Computed values

PBEsol run on NbMo2Pt2Ge6 [Cm, #8] finished: volume = 15.6 Å³/atom